PBEsol on r2SCAN+rVV10 geometries predicts that a wurtzite Al$_{0.67}$Sc$_{0.33}$N(0001) film sandwiched between Ti-terminated TiN(111) electrodes under short-circuit conditions (8 cation planes thick, ordered alloy with zigzag chains of the rarer cation, rock-salt TiN strained to fit the film, abrupt single-domain model, with Mo in place of the metal of the electrode's first plane at its top interface, polarized away from the top interface) (remark: not checked against measurements; the electrode is strained by up to 5.6%; an electrode reconstructed) has an out-of-plane electric field in the film (negative if it opposes the polarization) of 4.3 MV/cm. CCSD(T)//ωB97X-D3(BJ) gives the gas-phase dissociative electron attachment e⁻ + SnMe3(GeH3) → SnMe3⁻ + GeH3 (remark: not checked against measurements) a thermochemical threshold energy at 0 K of 1.20 eV. harmonic transition-state theory on RPBE//rev-vdW-DF2 predicts that the reaction Al(acac)Cl* → AlCl* + acac* on Al/Cu-terminated θ-CuAl2(101) (acac: acetylacetonate) (remark: DFT didn't follow the whole path) has a log10 of the forward rate constant in s⁻¹ (200 °C) of 7.7, a log10 of the forward rate constant in s⁻¹ (300 °C) of 9.0, a log10 of the forward rate constant in s⁻¹ (400 °C) of 9.9 and a log10 of the backward rate constant in s⁻¹ (300 °C, per site at unit coverages) of 7.9. optB86b-vdW on r2SCAN geometries predicts that chromium diffusing by the vacancy mechanism in Mo$_3$Al (Pm-3n) (on Mo's site, paired with a vacancy of Mo) (remark: not checked against measurements; an upper bound; activation energies built on it missed their lab check) has a migration barrier (in all three dimensions) of 3.02 eV and a top of the highest hop in which the guest moves (above the lowest guest-vacancy pair) of 2.91 eV.